DFT results

Crystal  Symmetry  Case  Theory  Result
Mg2PAs3  Cmc2_1  -  DFT (r2SCAN)  calculated electronic band gap 0.91 eV
InGaZnO4  R3m  -1.5% uniaxial strain along [1-100]  DFT (r2SCAN)  average strain perpendicular to the loading direction 0.531 %
PbCdSe2  R3m  -  rVV10  directional harmonic mean hole mass ⟨1/mh*⟩⁻¹ 0.840 m₀; Hill shear modulus 9.48 GPa; Young's modulus E in the Hill approximation 26.13 GPa; C11 49.04 GPa; C12 28.91 GPa
Pt2AsP3  P2_1  -  DFT (r2SCAN)  average electron effective mass 0.19 m₀